Computed values

According to HSE06 hybrid DFT, a neutral Ga-on-In antisite (site 1 of 2) in In2Ga2Al3Sb7 (space group P1) (28-atom cell, from the pure elements) (remark: doubtful: it includes the strain energy of another functional's geometry) has an E_form of -0.02 eV.
At the r2SCAN meta-GGA level, a neutral Mn-on-Al antisite in Al2MnWO8 (space group Cmmm) (48-atom cell, from the pure elements) shows an E_form of 2.94 eV.